| Formula | System | Method | Remark | Result |
|---|---|---|---|---|
| Al(C2H5)3 adsorbed on the Al-terminated (110) surface of γ-TiAl | - | RPBE//rev-vdW-DF2 | the same calculation in rev-vdW-DF2 missed its lab check; some starts fell apart, so it may be short-lived | adsorption energy ΔE_ads (exothermic negative) 0.12 eV; E_f [reference phases: Al(s), CH4(g), H2(g)] 5.08 eV |
| phenol adsorbed on bare anatase TiO2(101) | coverage 0.86 per nm², intact | HSE06-D3//r2SCAN+rVV10 | - | adsorbate binding energy Eb (more negative = stronger binding) -1.23 eV |
| Ir(EtCp)(chd) adsorbed on Ir(111) precovered with 5.0 O per nm² | 1.61 nm² cell, chd: 1,3-cyclohexadiene | rev-vdW-DF2 | this method missed its lab check on clean surfaces; an adsorbed state may be short-lived | adsorption energy ΔE_ads (exothermic negative) -1.31 eV; change in adsorption energy relative to the clean surface (positive = weaker binding) -0.03 eV |
| CH3CH(CH3)NCHCHNH adsorbate on the Ni/Si-terminated NiSi(111) facet | - | RPBE//rev-vdW-DF2 | the same calculation in rev-vdW-DF2 missed its lab check; the surface itself rearranges | adsorption energy ΔE_ads (exothermic negative) -1.89 eV; formation energy relative to CH4(g), NH3(g) and H2(g) 5.41 eV |
| Si2Cl6 on 2×1-reconstructed Si0.5Ge0.5(100) with both atoms of each dimer capped by one Cl | adsorbed without dissociation, 0.82/nm² | ωB97M-V//r2SCAN+rVV10 | not checked against measurements; one random arrangement of the alloy | adsorbate binding energy Eb (more negative = stronger binding) -0.50 eV |
| cyclo[CH(SiCl3)CHCHCHCH] adsorbed on Si-terminated ZrSi2(021) (axes c < a < b) | - | optB88-vdW//rev-vdW-DF2 | the same calculation in rev-vdW-DF2 missed its lab check | adsorption energy ΔE_ads (exothermic negative) -1.53 eV; formation energy relative to HCl(g), SiH4(g), CH4(g) and H2(g) 1.79 eV |
| GaEt3 adsorbed on β-Si3N4(0001) with 6.0 NH2 and 6.0 NH per nm² | adsorbed without dissociation, 0.67/nm² | rev-vdW-DF2//r2SCAN+rVV10 | not checked against measurements | adsorbate binding energy Eb (more negative = stronger binding) -1.01 eV |
| oxygen atom adsorbed on an amorphous InGaZnO4 film surface with 6.9 × 10¹⁴ OH/cm² | θ = 0.86 nm⁻² | HSE06-D3//r2SCAN+rVV10 | not checked against measurements; one small patch, and a learned potential made the glass; the surface is metastable, as it has a lower form; a bond of the surface opens | adsorbate binding energy Eb (more negative = stronger binding) -2.09 eV; energy of adsorption from half an isolated O2 molecule 0.63 eV |
| HfCp(NMe2)3 adsorbed on amorphous SiO2 with 4.1 OH per nm² | adsorbed without dissociation, 0.69/nm² | RPBE-D3//r2SCAN+rVV10 | the same calculation in r2SCAN+rVV10 missed its lab check; one small patch, and a learned potential made the glass; the surface is metastable, as it has a lower form; at best metastable, as a reacted form is lower in r2SCAN+rVV10 | adsorbate binding energy Eb (more negative = stronger binding) -1.27 eV |
| benzene adsorbed on bare cubic TaN(100), distorted | adsorbed without dissociation, 0.65/nm² | vdW-DF2 | the same calculation in r2SCAN+rVV10 missed its lab check; the thin slab distorts; the surface is metastable, as it has a lower form | adsorbate binding energy Eb (more negative = stronger binding) -0.80 eV |
| SiH4 adsorbed on Si-terminated hexagonal MoSi2(10-11) | - | RPBE//rev-vdW-DF2 | the same calculation in rev-vdW-DF2 missed its lab check | adsorption energy ΔE_ads (exothermic negative) 0.11 eV |
| RuCp2 adsorbed on bare bixbyite In2O3(111) | adsorbed without dissociation, 0.56/nm² | r2SCAN+rVV10 | not checked against measurements | adsorbate binding energy Eb (more negative = stronger binding) -1.16 eV |